crystal	case	functional	remark	log10 of net reaction events per site per second at 150 °C, disregarding competing reactions	log10 of net reaction events per site per second at 250 °C, disregarding competing reactions	log10 of net reaction events per site per second at 350 °C, disregarding competing reactions
a-HfO2 with an OH site density of 6.7 sites/nm²	reaction O-H* + HfCl4 → O-HfCl3* + HCl at a full inhibitor layer of butyltrihydroxysilane (bound by Si(nBu)(OH)3 + OH* → SiC4H11O3* + H2O; 4.2 per nm²), less one molecule per cell,, 1.19 nm² cell, gas at 10 Pa	transition-state theory on HSE06-D3(BJ)//r2SCAN+rVV10	not checked against measurements; from a constrained structure, not a true saddle; one patch of a glass that a learned potential made; the reference layer relaxed to a lower form; the separated products may be too high; with estimated vibrations	-1.8	0.9	2.6
bare TiN(100) surface	reaction [C6H6N]* + CCTBA → [C6H6N]Co2(CO)5(C6H10)* + CO (CCTBA = dicobalt hexacarbonyl tert-butylacetylene) at a full inhibitor layer of aniline (bound by aniline → C6H6N* + ½ H2; 4.5 per nm²), less one molecule per cell,, 1.78 nm² cell, gas at 10 Pa	transition-state theory on optB88-vdW//r2SCAN+rVV10	not checked against measurements; from a constrained structure, not a true saddle; the final products' energy is unknown; with estimated vibrations	-23.1	-19.1	-16.4